formula & symmetry & method & bulk modulus B [GPa] \\
\hline
triclinic Co8AuGe8Te7 & P1 & r2SCAN & 108 \\
monoclinic Bi2(SeO3)2(SeO4) & C2/c & r2SCAN & 35 \\